Calculated properties

At the r²SCAN level, a (101)-oriented orthorhombic CaTe₂ surface (#58) shows a surface energy γ of 0.27 J/m².
According to r²SCAN, InTaSe2 (P63/mmc) has a crystal density of 7.88 g/cm3, a signed distance to the hull of all other phases (positive above) of -10 meV per atom, a cohesion energy of 4.58 eV atom⁻¹ and a N(E_F) of 0.42 per eV per atom.